DFT results

crystal & symmetry & system & theory & remark & CBM effective mass [m₀] \\
\hline
LaYCu$_2$O$_4$ & P$\bar{3}$m1 & - & HISS+SOC & - & 0.75 \\
Rb$_3$KThSe$_4$ & P1 & - & DFT-PBEsol & - & 0.42 \\
SnGeBi$_4$Te$_8$ & P2/m & - & DFT (r2SCAN) & - & 0.15 \\
SiSbSe$_3$ & R$\bar{3}$ & sheet, 2 layers & PBEsol+D3 & - & 0.14 \\
Ge$_2$SeTe & Pmc2$_1$ & - & r2SCAN+rVV10 & - & 0.24 \\
BaGeP$_2$ & I$\bar{4}$2d & - & DFT-PBEsol & - & 0.33 \\
Rb$_2$VCl$_3$F & Immm & - & r2SCAN+D3(BJ)-ATM & not the ground state; doubtful & 0.99 \\
GaGeO3 & P-31m & - & hybrid DFT (HSE06) & - & 0.29 \\
WSeS & C2/m & - & GFN1-xTB (tight binding) & doubtful & 0.82 \\
Sb$_2$SnTe$_4$Se & P1 & - & r2SCAN+D3(BJ) & - & 0.52 \\
Fr2Cs2CuBr3 & Cmmm & - & MS1 & - & 0.59 \\
GaAlSSe$_2$ & Cc & - & DFT-PBEsol & - & 0.21 \\
MgAl2Te4 & Ama2 & - & DFT (r2SCAN) & - & 0.22 \\
Li$_2$AgAsSe$_3$S & Cm & - & DFT-PBEsol & - & 0.37 \\
Zn$_2$Sn$_2$SiGeO$_{10}$ & C2 & - & DFT (LDA) & - & 0.30 \\
Th$_4$PNAs$_2$O$_2$ & Pm & - & DFT (r2SCAN) & doubtful: this method may have relaxed the cell to another structure than the given one & 1.81 \\
BaSrMgS$_2$Br$_2$ & Cmcm & - & DFT-PBEsol & doubtful & 0.62 \\
SrCaZnAs$_2$ & Cmc2$_1$ & - & DFT-PBEsol & - & 0.29 \\
W$_2$S$_3$Te & P2/m & sheet, 1 layer & r2SCAN+D3(BJ)-ATM+SOC & - & 0.48 \\
SnAt2 & P63mc & sheet, 3 layers & hybrid DFT (HSE06) & - & 0.18 \\
NiV$_2$F$_{12}$ & P$\bar{1}$ & sheet, 2 layers & DFT (r2SCAN) & doubtful & 8.39 \\
CsYSnCl$_6$ & P312 & - & DFT (LDA) & doubtful & 2.02 \\
Cs$_2$Cd$_2$OSe$_2$ & C2/m & - & DFT (r2SCAN) & - & 0.25 \\
Be$_6$NiO$_8$ & Fm$\bar{3}$m & - & HSE12 & - & 0.84 \\
Ge$_6$AsNO$_8$F$_6$ & R3 & - & r2SCAN+rVV10 & - & 2.50 \\
BeHgS$_2$ & Pmn2$_1$ & - & sX-LDA & - & 0.23 \\
Sc$_4$Cu$_3$AgO$_8$ & Imm2 & - & DFT (r2SCAN) & doubtful & 0.76 \\
Zn$_2$MnNbO$_6$ & P1 & - & DFT-PBEsol & doubtful & 1.06 \\
LaScV2O8 & I-4m2 & - & TASK & - & 1.29 \\
ZrGeO4 & P4/nbm & - & DFT (LDA) & - & 1.07 \\
Sn2InSbTe5 & Cmc21 & - & r2SCAN-L & doubtful & 0.29 \\
Cs$_5$CuAs$_2$ & R$\bar{3}$m & - & DFT-PBEsol & - & 0.42 \\